Computed values

PBE run on ordered InP0.5As0.5 (Cm, #8), +1% uniaxial strain parallel to [100] finished: a-axis lattice constant = 22.53 Å, lattice parameter b = 4.281 Å, cell parameter along the c axis = 7.443 Å, ρ = 4.950 g cm⁻³, ⟨dNN⟩ = 2.616 Å, shortest P–X distance (X in the first shell) = 2.589 Å